Simulation summary

Q: What does DD-r²SCANH give for the Li(Ge) defect in α-quartz GeO₂ (P3₁21) (substituted fraction x = 1/9)?
A: The calculated gap between filled and empty levels is 4.048 eV, the net spin moment of the cell is 3 μB and the largest spin moment on one atom is 0.826 μB.

Task: estimate the HSE06 result for Au substituting for Pb (site 2 of 2) in Pb2ZrTiO6 (R3m) (1 in 8).
Answer: calculated gap between filled and empty levels 1.807 eV, net spin moment of the cell 1 μB and largest spin moment on one atom 0.421 μB

Q: What does HSE06 give for Mn substituting for Ti (3-fold site) in Ti4AlN3 (P63/mmc) (12.5% Mn) (remark: doubtful: the moment doesn't fit the electron count, so bands are partly filled on this k-mesh)?
A: The calculated gap between filled and empty levels is 0.000 eV, the net spin moment of the cell is 0.776 μB and the largest spin moment on one atom is 1.165 μB.

Task: estimate the HSE06 result for Ag substituting for Cd (site 2 of 6) in Cd3ZnS3Te (P1) (1 in 12).
Answer: calculated gap between filled and empty levels 0.000 eV

Q: What does DD-r²SCANH give for NaSc₂BiO₆ (R3)?
A: The calculated gap between filled and empty levels is 4.079 eV.

Task: estimate the r²SCAN+rVV10 result for the Se(Al) defect in Rh2O3(II)-type Al₂O₃ (substituted fraction x = 1/16).
Answer: calculated gap between filled and empty levels 1.288 eV

Q: What does PBEsol give for the Hg(In) defect (next to 2 Sb and 2 Te) in AgIn₃Sb₂Te₂ (P4̄m2) (substituted fraction x = 1/12)?
A: The calculated gap between filled and empty levels is 0.000 eV.

Task: estimate the PBEsol result for the N(O) defect in MgCoO₃ (R3̄) (substituted fraction x = 1/24).
Answer: calculated gap between filled and empty levels 0.000 eV